Computed values

When substitutional Zn on the Cu site (ZnCu) in cubic Cu$_2$O (Pn$\bar{3}$m, No. 224) (net spin 0 μB at charge +1 and 1 μB at charge 0) is calculated with DD-r2SCAN, the transition level above valence band (+1/0) is 1.32 eV and the transition level below conduction band (+1/0) is 0.82 eV. We ran r2SCAN+rVV10 on a surface Si atom (bonded to 3 Co and 3 Si, and to Ti of the adsorbate; level with the adsorbate-free surface's top heavy atom) beside intact adsorbed TiBr4 on bare CoSi2(111), ending in a Si-Co-Si trilayer (coverage 0.91 per nm²) (remark: partly dissociated, with a bond stretched by over 18%; at best metastable, as a reacted form is lower) and found that its shortest bond length Si-Co is 2.23 Å, its longest bond length Si-Co is 2.28 Å, its shortest bond length Si-Si is 2.60 Å, its longest bond length Si-Si is 2.61 Å and its bond length Si-Ti (to the adsorbate) is 3.04 Å. We ran harmonic transition-state theory on r2SCAN+rVV10//rev-vdW-DF2 on the reaction Hf(NH2)CpCl* → Hf(HCl)Cp(NH)* on Hf/N-terminated HfN(100) (remark: the same calculation in rev-vdW-DF2 missed its lab check on barriers; the path's real top is probably higher; probably too high; only an estimate, as no saddle converged) and found that its log10 of the forward rate constant in s⁻¹ (200 °C) is -20.9, its log10 of the forward rate constant in s⁻¹ (300 °C) is -14.8 and its log10 of the forward rate constant in s⁻¹ (400 °C) is -10.5. When gaseous Hf(allyl)(NMe2)3⁻ (doublet, anion of: (allyl)tris(dimethylamido)hafnium) is calculated with ωB97X-D3(BJ), the smallest N-Hf-allyl angle is 109 degrees and the largest N-Hf-allyl angle is 124 degrees. We ran HSE06 on r2SCAN geometries on an O atom (bonded to 2 Ga and 1 Zn; 3.07 Å from the defect) at an O vacancy (charge +2; the missing O was bonded to 1 In, 2 Ga and 1 Zn; nearest metals In at 2.4 Å, Ga at 2.5 Å, Zn at 2.7 Å, Ga at 2.8 Å and Zn at 3.2 Å) in non-crystalline In–Ga–Zn oxide with [In]:[Ga]:[Zn] = 1:4:1 (remark: such values missed their lab check; a learned potential made the glass; includes a lasting rearrangement of the glass) and found that its quadrupole coupling C_Q of ¹⁷O is 4.87 MHz. We ran PBEsol on HSE06 geometries on a S–vacancy defect pair (SN–VN) in wurtzite AlN (P6$_3$mc, No. 186) (charge +1, spin 1/2, about C1 symmetry, nucleus: N with 4 Al at 1.87 to 1.89 Å, 4.52 Å from the atom with the most spin) and found that its isotropic ¹⁴N hyperfine coupling a is 18.1 MHz, its axial ¹⁴N hyperfine coupling b (A∥ = a + 2b) is 2.24 MHz, its quadrupole coupling eQVzz/h of ¹⁴N is 0.08 MHz and its net spin on the atom (in its Voronoi cell) is 0.050 electrons. When the band of the antisymmetric N-H stretch of NH2 bonded to two Hf (2 modes per cell) at the reacting site before the step N-H* + MoO2Cl2 → N-MoO2Cl* + HCl on aminated monoclinic HfO2(001), with 3.8 bridging NH2 and 3.8 bridging OH per nm² (1.1 nm² cell) is calculated with PBEsol, the mean length of the stretching bonds is 1.024 Å. We ran transition-state theory on HSE06-D3(BJ)//r2SCAN+rVV10 on the reaction O-AlMe2* + H2O → O-AlMe(OH)* + CH4 (co-reactant's ligand exchange; following O-H* + AlMe3 → O-AlMe2* + CH4; the grafted Al is bonded to one O and one OH of the surface) on a-Ta$_2$O$_5$ (4.7 OH/nm²) (1.27 nm² cell) (remark: r2SCAN+rVV10 missed its lab check on barriers; a lower path may exist; one patch of a glass that a learned potential made) and found that its log10 of the rate of crossing the barrier in s⁻¹ (from the gas at 1 Torr, per free site, 100 °C) is -2.3, its log10 of the rate of crossing the barrier in s⁻¹ (from the gas at 1 Torr, per free site, 200 °C) is -1.6, its log10 of the rate of crossing the barrier in s⁻¹ (from the gas at 1 Torr, per free site, 300 °C) is -1.2, its log10 of the rate of crossing the barrier in s⁻¹ (from the gas at 1 Torr, per free site, 400 °C) is -0.8, its log10 of the rate constant of crossing the barrier in s⁻¹ (from the adsorbed state, 100 °C) is -1.4 and its log10 of the rate constant of crossing the barrier in s⁻¹ (from the adsorbed state, 200 °C) is 1.4. When Hf on Al's site next to a vacancy of Al in rhombohedral LaAlO3 (R-3c) (charge -2, atom: O with 1 Al at 1.80 Å and 4 La at 2.38 to 2.73 Å, 2.1 Å from the defect) is calculated with PBEsol ΔSCF on r2SCAN geometries (remark: such values missed their lab check), the core-level O 1s binding-energy shift (relative to the perfect crystal) is -1.06 eV. When α-In$_2$Se$_3$-type monolayer Ga$_2$Se$_2$Te (Se-Ga-Se-Ga-Te, bottom to top) (the polar form is the one with its fourfold metal below, in a form with the polarity reversed, on its own relaxed lattice) is calculated with r2SCAN (remark: not checked against measurements; the gap closes away from the polar form, so it's sensitive to the k-mesh), the energy relative to the polar form is 17.96 meV per 5-atom cell. We ran r2SCAN on r2SCAN+rVV10 geometries on 2H-MoSe$_2$ (space group P63/mmc) with S replacing 1% of the Se atoms (3.2×10²⁰ cm⁻³) (bulk layered crystal, periodic array of neutral dopants, at the undoped r2SCAN+rVV10 lattice, no spin-orbit coupling) (remark: the same calculation in HSE06 missed its lab check) and found that its calculated change in the band gap on doping (between the host-like band edges) is 0.001 eV. We ran r2SCAN+rVV10 on a bilayer of GaSe-type GaInSe2 (Se-In-Ga-Se from the bottom) on ZrSe2 with its upper layer shifted 7/12 of the cell's long diagonal from AbC CbbC stacking (sites lettered from the bottom, anions in capitals, strained to a common lattice, AbC AccA is at 1/3) (remark: not checked against measurements) and found that its energy relative to AbC AccA stacking is 19.61 meV per unit cell, its interlayer spacing between the facing atomic planes is 3.260 Å and its electrostatic potential step (vacuum above minus below) is 284.0 mV. We ran RPBE on r2SCAN+rVV10 geometries on isolated Ca atom on substrate-free 1T-HfSe$_2$ single layer with a cross-layer Se vacancy pair on nearest-neighbour top and bottom sites (remark: the same calculation in r2SCAN+rVV10 missed its lab check; the empty opening is metastable) and found that its binding energy (at its deepest site, against the free atom, positive if bound) is 2.40 eV and its energy relative to an adatom on the pristine sheet (at its deepest site) is 0.35 eV. We ran RPBE//rev-vdW-DF2 on the reaction Ir(MeCp)(cod)* → Ir(cod)* + (MeCp)* on Ir(211) precovered with 1.1 (MeCp) per nm² (1.82 nm² cell, cod: 1,5-cyclooctadiene) (remark: it binds differently on the clean surface) and found that its energy of the transition state less that on the clean surface, both relative to the gas is 0.93 eV. When a Ga atom (bonded to 4 O; 2.23 Å from the defect) at interstitial H (charge -1; as a hydroxyl; nearest metals Ga at 2.2 Å, Ga at 2.2 Å, Zn at 2.4 Å, Ga at 2.9 Å and Ga at 3.1 Å) in amorphous ternary oxide containing gallium and zinc in a mole ratio of 2 to 1 is calculated with r2SCAN (remark: such values missed their lab check; a learned potential made the glass; metals trap two of the electrons), the quadrupole coupling C_Q of ⁷¹Ga is 15.4 MHz and the field-gradient asymmetry η is 0.67. When an Al vacancy in the near-interface region of Si$_3$N$_4$ on polar-face Al$_{0.25}$Ga$_{0.75}$N (5.8 Å into the Al0.25Ga0.75N from interface 1, the metal face, (0001), of Al0.25Ga0.75N against Si3N4, at a site bonded to 4 N, Fermi level at the VBM of Al0.25Ga0.75N, against fcc Al) is calculated with r2SCAN (remark: one site in one model; not converged with the cell's size; not checked against measurements), the formation energy (charge -3) is 13.39 eV. We ran LAK on r2SCAN geometries on a Zn atom (bonded to 4 O at 1.93 to 2.09 Å) in amorphous In-Ga-Zn oxide (In:Ga:Zn = 3:1:1) (defect-free, quenched sample 8) (remark: such values missed their lab check; a learned potential made the glass) and found that its quadrupole coupling C_Q of ⁶⁷Zn is 30.3 MHz. We ran LAK on r2SCAN geometries on an In atom (with a share of the trapped electrons; neighbours O at 2.10, 2.12, 2.26 and 2.57 Å; nearest metal Ga at 2.72 Å; 1.48 Å from the defect) at an O vacancy with one H 3.3 Å away (charge -1; as H on metal; the missing O was bonded to 2 Ga and 1 Zn; the metals nearest to the vacant site are In at 1.5 Å, Ga at 1.8 Å, Zn at 2.1 Å, In at 3.2 Å and Ga at 3.3 Å) in non-crystalline In–Ga–Zn oxide with [In]:[Ga]:[Zn] = 1:2:1 (remark: such values missed their lab check, which had only other elements; a learned potential made the glass; metals trap two of the electrons, and in HSE06 such forms are almost never as stable as charge +1) and found that its quadrupole coupling C_Q of ¹¹⁵In is -356 MHz and its field-gradient asymmetry η is 0.60. When an O atom (neighbours Zn at 1.89 Å (which has 3 O), Zn at 1.93 Å (4 O), Zn at 2.06 Å (5 O), Zn at 2.14 Å (5 O); 2.22 Å from the defect) at an O vacancy with one H 3.5 Å away (charge 0; as H on metal; the missing O was bonded to 1 Ga and 3 Zn; the metals nearest to the vacant site are Zn at 1.6 Å, Zn at 2.0 Å, Zn at 2.0 Å, Zn at 2.2 Å and Zn at 3.2 Å) in non-crystalline In–Ga–Zn oxide with [In]:[Ga]:[Zn] = 2:1:3 is calculated with HSE06 on r2SCAN geometries (remark: not checked against measurements; a learned potential made the glass; this form is never the stable one in HSE06), the isotropic ¹⁷O hyperfine coupling is -29.2 MHz, the principal ¹⁷O hyperfine value (smallest in size) is -19.9 MHz, the principal ¹⁷O hyperfine value (middle in size) is -20.2 MHz and the principal ¹⁷O hyperfine value (largest in size) is -47.4 MHz. When Cr migration by the vacancy mechanism in TiB2 (P6/mmm) (on Ti's site, paired with a vacancy of Ti) is calculated with PBEsol on r2SCAN geometries (remark: the same calculation in r2SCAN missed its lab check; may not be converged with the cell's size), the activation energy of diffusion at a fixed vacancy concentration is 5.45 eV. We ran LDA on polar orthorhombic (Pca21) ZrO$_2$ with Be on 3.12% of the cation sites and compensating vacancies on 1.56% of the O sites (clamped to the polar phase's (111) plane at +2% biaxial strain, in its own lowest orientation, one quasi-random Zr31BeO63 cell) (remark: not checked against measurements) and found that its shortest edge of the pseudocubic cell is 5.049 Å, its middle edge of the pseudocubic cell is 5.073 Å and its longest edge of the pseudocubic cell is 5.250 Å. We ran RPBE-D3//r2SCAN+rVV10 on PH3 adsorbed on α-cristobalite SiO2(101) with 4.9 NH2 per nm² (coverage 0.61 per nm², intact) (remark: not checked against measurements; the surface is metastable, as it has a lower form) and found that its adsorption energy (negative if bound) is -0.29 eV. When the reaction HCl(g) → Cl(surface) + 1/2 H2(g) on initially clean InP(110) after adsorption of 2.7 Cl atoms per nm² (1.47 nm² cell) is calculated with HSE06//r2SCAN+rVV10 (remark: r2SCAN+rVV10 missed its lab check on metals; a rebuilt layer, which a real surface needn't reach), the mean reaction energy (from zero up to this coverage) is -0.83 eV. We ran LC-ωPBE-D3(BJ)/SMD//B3LYP-D4 on hydrolysis of the Zn–Te bond in the ZnTe cluster model Zn(OH)(H$_2$O)$_2$-TeH by H2O in aqueous solution (3 further explicit waters, in pure water, hydrolysis) (remark: this method missed its lab check; the vibrations don't confirm a saddle; the metal has fewer neighbors than in many solids, so may react far more easily than its film; the metal may hold too few waters; ωB97M-V's barriers on metals are below measured ones) and found that its Gibbs energy barrier at 25 °C (largest rise from the reactants or any minimum reached first) is 49.5 kJ/mol and its log10 of the Eyring rate per bond in s⁻¹ (25 °C, in pure water) is 4.1. When CH$_2$CCH$_2$ adsorbed on silicon-terminated IrSi(011) (lattice axes b < a < c) with a precoverage of 16.5 Si per nm² (1.57 nm² cell) is calculated with rev-vdW-DF2 (remark: this method missed its lab check on clean surfaces; the surface itself rearranges), the adsorption energy (negative if bound) is -2.58 eV and the change in adsorption energy from the clean surface (positive if weaker) is -0.68 eV. We ran HSE06 (partly with r2SCAN force constants) + T-matrix and Boltzmann transport on Mn on Zn's site in wurtzite ZnO (P63mc) (neutral, 5 unpaired electrons, 1e20 defects/cm³) (remark: the same calculation in r2SCAN missed its lab check; leaves out scattering by the defect's spin or reorientation) and found that its mean phonon-defect scattering rate (1.5 THz) is 0.22 ns⁻¹, its mean phonon-defect scattering rate (2 THz) is 0.65 ns⁻¹, its mean phonon-defect scattering rate (3 THz) is 6.3 ns⁻¹ and its mean phonon-defect scattering rate (4 THz) is 3.3 ns⁻¹. We ran r2SCAN+rVV10//rev-vdW-DF2 on *AlCl2F → *AlClF + *Cl on Ni2Al3(10-11) (Al-terminated) (remark: the same calculation in rev-vdW-DF2 missed its lab check) and found that its activation barrier from the adsorbed reactant is 0.50 eV and its energy of the transition state relative to the gas-phase reactant is -2.24 eV. When an O vacancy near the interface of a HfO$_2$ and SiO$_2$ bilayer on Si(110), HfO$_2$ outermost (2.0 Å into the amorphous SiO2 from interface 3, the second interface of SiO2 with HfO2, total charge +1, reaction: H in the O vacancy → the vacancy + H on a nearby anion) is calculated with HSE06 + transition-state theory with a kT/h prefactor (remark: one path at one site in one model; the products have a lower arrangement; not checked against measurements), the log10 of the zero-point-corrected reverse rate per second (at 125 °C) is 9.0 and the log10 of the zero-point-corrected reverse rate per second (at 400 °C) is 10.8. When gaseous Sc(OEt)3 (name: triethoxoscandium) is calculated with ωB97M-V without VV10//ωB97X-D3(BJ) (remark: not checked against measurements), the mean static electronic polarizability is 18.8 Å³. We ran ωB97M-V/SMD//B3LYP-D4 on H$_3$PO$_4$-mediated Si–O bond hydrolysis in Si(GeH$_3$)$_3$–OH (SiGe cluster model) in water (3 further explicit waters, etchant at 1 mol/L, associative path) (remark: this method missed its lab check) and found that its electronic energy of the reactant complex relative to the separated reactants is -49.1 kJ/mol, its electronic energy of the first transition state relative to the separated reactants (Si-O forms and 2 H transfers) is 16.4 kJ/mol, its electronic energy of the intermediate relative to the separated reactants (adduct) is 7.7 kJ/mol, its electronic energy of the second transition state relative to the separated reactants (Si-O breaks and 2 H transfers) is 10.8 kJ/mol and its electronic energy of the product complex relative to the separated reactants is -40.6 kJ/mol. When a cluster of 2 iron atoms on a clean NiSi(010) surface, orientation given in Pnma with b the shortest axis (lowest form found, including any reaction with the surface) is calculated with RPBE (remark: the same calculation in r2SCAN+rVV10 missed its lab check; may include a change of the surface itself; it reacts with the surface, and a lower structure may well be missing; the thin slab distorts; the surface is metastable, as it has a lower form), the binding energy per atom against isolated adatoms (positive if bound) is 0.07 eV, the energy per atom relative to the bulk metal is -0.03 eV and the binding energy per atom against free atoms (positive if bound) is 4.30 eV. We ran LAK on r2SCAN geometries on an In atom (bonded to 5 O at 2.06 to 2.29 Å) in amorphous ternary oxide containing indium and gallium in a mole ratio of 1 to 1 (defect-free, quenched sample 8) (remark: such values missed their lab check, which had only other elements; a learned potential made the glass) and found that its quadrupole coupling C_Q of ¹¹⁵In is -158 MHz.